| Crystal | Symmetry | System | Theory | Remark | Result |
|---|---|---|---|---|---|
| the gas-phase dissociation Y(NEtMe)2(OH)⁻ → Y(NEtMe)2 + OH⁻ | - | - | ωB97M-V//ωB97X-D3(BJ) | not checked against measurements | dissociation energy at 0 K 4.05 eV |
| amorphous In-Ga-Zn-O (In:Ga:Zn = 5:1:6) | - | O atom (bonded to 3 In and 1 Zn; 3.11 Å from the defect) at an O vacancy (charge +2; the missing O was bonded to 2 In and 2 Zn; nearest metals Zn at 2.1 Å, In at 2.2 Å, In at 2.3 Å, Zn at 2.4 Å and Zn at 3.2 Å) | DFT-r2SCAN | such values missed their lab check; a learned potential made the glass | quadrupole coupling C_Q of ¹⁷O 1.94 MHz; field-gradient asymmetry η 0.74 |
| bare (0001)-oriented Ru | - | band of the C-H stretch of CH3 bonded to N (the highest in wavenumber of 4 such; 2 modes per cell) at the reacting site after the step Ti(NMe2)4 → Ti(NMe2)3* + NMe2*, slab model with a cell area of 1.0 nm² | DFT-PBEsol | not checked against measurements; the product may have lower forms | infrared intensity (per cell, field normal to the surface) 0.8 km/mol |
| Si(100)-(2×1), with one H on each dimer atom | - | band of the bend of SiH bonded to three Si (6 modes per cell) at the reacting site after the step Si-H* + Mo(NtBu)2(NMe2)2 → Si-Mo(NtBu)2(NMe2)* + HNMe2, 1.2 nm² cell | r2SCAN+rVV10 | the product may have lower forms | harmonic wavenumber of the band's lowest mode 595 cm-1; harmonic wavenumber of the band's highest mode 650 cm-1 |
| atomic Al adsorbed on Al/Cu-terminated θ-CuAl2(101) | - | - | RPBE//rev-vdW-DF2 | the same calculation in rev-vdW-DF2 missed its lab check | formation energy (against Al(s)) 0.04 eV |
| otherwise clean InN(10-10) | - | reaction H2(g) + C2H5* → H* + C2H6(g) (exchange with a surface group; the molecule's H atom bonds to the surface group's C atom, and the rest of the molecule stays on the surface) at a surface In atom, a neighbouring N bears H, 1.61 nm² cell | r2SCAN+rVV10 | - | Bader charge of the reacting In atom at the transition state 1.55 e; Bader charge of the reacting C atom at the transition state -0.35 e |
| α-quartz SiO2 | P3221 | B on Si's site next to interstitial Na, charge +1, spin 1/2, about C1 symmetry, nucleus: O with 1 Si at 1.67 Å and 1 Na at 2.26 Å, with the most spin | DFT-HSE06 | not fully relaxed | principal ¹⁷O hyperfine value (smallest in size) 89.6 MHz; principal ¹⁷O hyperfine value (middle in size) 90.8 MHz; principal ¹⁷O hyperfine value (largest in size) -310 MHz; core-polarization part of the isotropic ¹⁷O hyperfine coupling 111 MHz |
| thermally activated ALD of Ir on iridium (211) with an Ir(hexafluoroacetylacetonato)(CO)$_2$ half-cycle followed by the O$_3$ half-cycle | - | doses: 10 Pa for 2 s then 100 Pa for 10 s, with 5 s purges, hfac: hexafluoroacetylacetonate | a mean-field microkinetic model on rev-vdW-DF2 (worse than guessing on published processes) | this model missed its lab check; every site acts as a step edge in the model; the precursor already loosens a ligand as it lands; the model has no sink for the precursor's carbon, so any that stays limits growth; crowding rests on a rough rule; saturation is unsure, as dense layers rebuild the surface; no growth of Ir; that may be false, as this functional puts deposition too far uphill; the outcome rests on a by-product's vapour pressure, which is very unsure | net Ir growth per cycle (400 °C) 0.054 atoms/nm² |
| the aqueous cleavage of the Si-O bond of SiF3-OSiH3 (a cluster model of SiO2) by acetic acid | - | 3 further explicit waters, etchant at 1 mol/L, associative path | ωB97M-V/SMD//B3LYP-D4 | this method missed its lab check | Gibbs energy of the reactant complex relative to the separated reactants (25 °C) 23.2 kJ/mol; Gibbs energy of the first transition state relative to the separated reactants (Si-O forms, 25 °C) 36.5 kJ/mol; Gibbs energy of the first intermediate relative to the separated reactants (adduct, 25 °C) 15.7 kJ/mol; Gibbs energy of the second transition state relative to the separated reactants (Si-O forms, 25 °C) 27.9 kJ/mol; Gibbs energy of the second intermediate relative to the separated reactants (adduct, 25 °C) 11.9 kJ/mol; Gibbs energy of the third transition state relative to the separated reactants (2 H transfers, 25 °C) 35.8 kJ/mol |
| the gas-phase dissociative electron attachment e⁻ + AlMe2(CH2SiMe3) → AlMe(CH2SiMe3)⁻ + CH3 | - | - | CCSD(T)//ωB97X-D3(BJ) | not checked against measurements | thermochemical threshold energy at 0 K 2.39 eV |
| non-crystalline Ga-Zn oxide of metal composition Ga:Zn = 1:5 | - | Zn atom (bonded to 4 O; 2.53 Å from the defect) at interstitial H (charge -1; as a hydroxyl; nearest metals Zn at 2.5 Å, Zn at 2.5 Å, Zn at 3.3 Å, Zn at 3.4 Å and Zn at 3.6 Å) | LAK on r2SCAN geometries | such values missed their lab check; a learned potential made the glass; it may ionize in a larger cell; metals trap two of the electrons, and in HSE06 such forms are almost never as stable as charge +1 | quadrupole coupling C_Q of ⁶⁷Zn -7.1 MHz |
| tetragonal (P42/nmc) ZrO$_2$ co-doped with 6.25 at.% Ge and 6.25 at.% Sn (cation basis) | - | zero pressure, one Zr$_{28}$Ge$_2$Sn$_2$O$_{64}$ SQS | r2SCAN+rVV10 | - | effective coordination number of Ge 4.0; mean bond length of Ge 1.787 Å; effective coordination number of Zr 6.4; mean bond length of Zr 2.140 Å; effective coordination number of Sn 6.2; mean bond length of Sn 2.094 Å |
| NH$_2$NH(ads) on Rh(111) precovered with cyclopentadienyl (Cp) groups at 1.3 per nm² | - | periodic surface cell of 1.57 square nanometres | rev-vdW-DF2 | this method missed its lab check on clean surfaces; the clean surface's cell may differ in width | change in adsorption energy from the clean surface (positive if weaker) 0.23 eV |
| the reaction SiH3* → SiH2* + H* on Si-terminated IrSi(011) (axes b < a < c) precovered with 15.3 Si per nm² | - | 1.57 nm² cell | optB88-vdW//rev-vdW-DF2 | the same calculation in rev-vdW-DF2 missed its lab check on clean surfaces' barriers; the layer is metastable | activation barrier from the adsorbed reactant 0.87 eV |
| bare α-Al2O3(0001) | - | Cl atom (bonded to W, and to Al of the surface; one of 2 alike) of intact adsorbed WOCl4, coverage 0.73 per nm² | r2SCAN+rVV10 | partly dissociated, with a bond stretched by over 18%; at best metastable, as a reacted form is lower; a bond of the surface opens | bond length Cl-W 2.77 Å; bond length Cl-Al (to the surface) 2.21 Å; height above the adsorbate-free surface's top heavy atom 2.9 Å |
| platinum at the coincidence-lattice interface of copper (111) with the nitrogen-terminated (0001) face of WC-type TaN | - | 0.66 nm² of interface per solute atom, surface cell ratio 4:3, relative rotation 30°, residual TaN strain -0.6% / -0.6% | DFT-r2SCAN | not checked against measurements; an idealized interface, with no sites tried inside the TaN; the fracture surfaces are metastable; the host has moments that may be an artifact | free-surface segregation energy from a substitutional site in bulk Cu (negative if bound) (solute on the Cu fracture surface) -0.16 eV |
| gaseous WF3(OH) | - | name: trifluoro(hydroxo)tungsten | G0W0@ωB97X-D3(BJ)//ωB97X-D3(BJ) | not checked against measurements | binding energy of occupied level 13 (counted from the highest, with levels of like energy grouped) 36.3 eV; binding energy of occupied level 14 (counted from the highest, with levels of like energy grouped) 37.1 eV |
| amorphous In-Zn oxide (In:Zn = 1:1) | - | In atom (bonded to 6 O at 2.14 to 2.26 Å), defect-free, quenched sample 5 | DFT-r2SCAN | such values missed their lab check, which had only other elements; a learned potential made the glass | quadrupole coupling C_Q of ¹¹⁵In -80 MHz; field-gradient asymmetry η 0.69 |
| a-InGaZnO$_4$ cooled at a rate of 3 × 10¹² K/s | - | Zn atom (bonded to 4 O at 1.96 to 2.12 Å), quenched, defect-free, sample ID 6 | DFT-r2SCAN | such values missed their lab check; a learned potential made the glass | quadrupole coupling C_Q of ⁶⁷Zn -19.8 MHz; field-gradient asymmetry η 0.25 |
| SrO-terminated tetragonal SrTiO$_3$(001), initially clean, with 0.8 HBr nm⁻² adsorbed | - | in-plane supercell area: 1.21 nm2 | r2SCAN+rVV10 | - | mean Bader charge before the modification (surface Sr bonded to 1 Br of the added atoms) 1.61 e; mean Bader charge after the modification (surface Sr bonded to 1 Br of the added atoms) 1.62 e; mean length of the intact back bonds to O before the modification (surface Sr bonded to 1 Br of the added atoms) 2.667 Å; mean length of the intact back bonds to O after the modification (surface Sr bonded to 1 Br of the added atoms) 2.678 Å |
| hexagonal Ti$_2$AlC | No. 194 | interstitial Li atom | DFT-r2SCAN | not checked against measurements; a structure wasn't relaxed in its final electronic state | solution energy (against bulk Li) 1.12 eV |
| HfO2/SiO2 on Si(001) | - | O atom (bonded to 2 Si at 1.65 to 1.66 Å with an angle of 145°; 1.7 Å from the defect's centre; 0.1 Å into the Si from the Si/SiO2 interface at the channel's upper face) at a Si dangling bond (backed by two Si and one O) (charge 0; spin moment 1 μB; 0.6 Å into the Si from the Si/SiO2 interface at the channel's upper face) in a stack | r2SCAN ΔSCF on HSE06 geometries | atoms' shifts narrowly missed their lab check; one small model of the interface; the mean of any spin-split line | core-level O 1s binding-energy shift (relative to the same atom without the defect) -0.12 eV |
| interstitial H near the HfO$_2$/GaN(0001) interface | - | Ga-face (0001) GaN/amorphous HfO$_2$ interface 1, 1.3 Å on the a-HfO$_2$ side, bonded to 1 O in charge state +1, to 2 Hf in charge state -1 | HISS | one site in one model; shallow levels aren't counted; includes a wider rearrangement of the stack | stable charge with the Fermi level at the VBM of GaN 1 e; stable charge with the Fermi level at the CBM of GaN -1 e |
| reaction SiH3N(CH3)2* → N(CH3)2* + SiH3* on Si-terminated MnP-type RhSi(011) (axes b < a < c) precovered with 3.8 N(CH3)2 per nm² | - | periodic surface cell of 1.58 square nanometres | optB88-vdW//rev-vdW-DF2 | the same calculation in rev-vdW-DF2 missed its lab check on clean surfaces' barriers; the layer rearranges into a higher form than its reference, and a lower one may exist; only an estimate, as no saddle converged; it binds differently on the clean surface | energy of the transition state less that on the clean surface, both relative to the gas 0.92 eV |
| gas-phase reaction MoH2Cp2 + SiCl(OSiH3)3 → MoH2CpCl + Si(OSiH3)3(cyclo[CHCHCHCHCH]) | - | second reactant: a molecular model of a chloride; surface modeled: silica | transition-state theory with Eckart tunneling on ωB97M-V//ωB97X-D3(BJ) | not checked against measurements | log10 of the reaction probability per collision (100 °C, high-pressure limit) -35.0; log10 of the reaction probability per collision (200 °C, high-pressure limit) -29.2; log10 of the reaction probability per collision (300 °C, high-pressure limit) -25.5; log10 of the reaction probability per collision (400 °C, high-pressure limit) -22.8 |
| PbZrO3 | Pbam | interstitial Ag, with the pure elements as reservoirs | DFT-HSE06 | a lower state may be missing; not checked against measurements | formation energy with Fermi level in mid gap 2.40 eV; most stable charge with Fermi level in mid gap 1 e; formation energy with Fermi level at valence band top (charge +3) -0.95 eV; formation energy with Fermi level at valence band top (charge +1) 0.44 eV; formation energy with Fermi level at valence band top (charge -1) 7.23 eV |
| amorphous In-Ga-Zn-O (In:Ga:Zn = 3:1:1) | - | O atom (bonded to 2 In and 2 Zn at 1.98 to 2.13 Å), quenched, defect-free, sample ID 5 | DFT-r2SCAN | such values missed their lab check; a learned potential made the glass | quadrupole coupling C_Q of ¹⁷O -1.87 MHz; field-gradient asymmetry η 0.23 |
| Cl diffusion along the coherent interface of Ir(111) with Ru(0001) | - | domain matching at 1:1 surface unit cells, 0° twist, Ru carrying strains of 0.5% and 0.5% | DFT-r2SCAN | this method missed its lab check; an idealized interface; the defect probably lies lower away from the interface | segregation energy from its most stable site in bulk Ir (negative if bound) -0.50 eV |
| gaseous ZrCl(OMe) | - | name: chloro(methoxo)zirconium | G0W0@ωB97X-D3(BJ)//ωB97X-D3(BJ) | not checked against measurements; a ground state's spin is unsure | binding energy of occupied level 7 (counted from the highest, with levels of like energy grouped) 15.8 eV; binding energy of occupied level 8 (counted from the highest, with levels of like energy grouped) 15.8 eV; binding energy of occupied level 9 (counted from the highest, with levels of like energy grouped) 15.8 eV; binding energy of occupied level 10 (counted from the highest, with levels of like energy grouped) 22.3 eV; binding energy of occupied level 11 (counted from the highest, with levels of like energy grouped) 23.7 eV; binding energy of occupied level 12 (counted from the highest, with levels of like energy grouped) 30.3 eV |
| hydroxylated monoclinic HfO2(-111), with 2.3 terminal OH and 2.3 bridging OH per nm² | - | band of the Hf-O stretch of OH bonded to Hf (one mode per cell) at the reacting site after the step O-H* + RuCp2 → O-Ru(C5H5)* + CpH, 1.3 nm² cell | r2SCAN+rVV10 | the product may have lower forms; less sure, as it couples to atoms that were held | share of the named motion in the band 76 % |
| non-crystalline In-Zn oxide of metal composition In:Zn = 5:1 | - | O atom (bonded to 3 In; 3.39 Å from the defect) at interstitial H (charge -1; as a hydroxyl; nearest metals Zn at 2.5 Å, In at 2.6 Å, In at 2.6 Å, In at 2.7 Å and In at 3.1 Å) | DFT-r2SCAN | such values missed their lab check; a learned potential made the glass; it may ionize in a larger cell; metals trap two of the electrons, and in HSE06 such forms are almost never as stable as charge +1; includes a lasting rearrangement of the glass | quadrupole coupling C_Q of ¹⁷O 4.39 MHz; field-gradient asymmetry η 0.22 |
| non-crystalline Ga-Zn oxide of metal composition Ga:Zn = 1:1 | - | O atom (bonded to 2 Ga and 1 Zn; 2.97 Å from the defect) at an O vacancy holding two H (charge 0; as two H on metals; the missing O was bonded to 2 Ga and 1 Zn; nearest metals Ga at 1.7 Å, Ga at 2.9 Å, Ga at 3.1 Å, Zn at 3.6 Å and Ga at 3.7 Å) | DFT-r2SCAN | such values missed their lab check; a learned potential made the glass; includes a lasting rearrangement of the glass | quadrupole coupling C_Q of ¹⁷O 5.13 MHz; field-gradient asymmetry η 0.62 |